Simulation summary

At the r2SCAN on r2SCAN+rVV10 geometries level, the reaction Si-H + CH3OH → Si-OCH3 + H2 of one molecule with one Si-H bond in a-Si:H (10% H, H12Si108 cell) (one 1.49 Å bond taken as representative, with the attacked Si bonded to 1 H and 3 Si and the leaving H bonded to 1 Si) (remark: barely checked against measurements; a learned potential made the glass; some cells of the glass have a lower form; probably about 0.2 eV too low, to judge by coupled cluster on molecules) shows a ΔE‡ (relative to the separated gas molecule and glass) of 2.09 eV.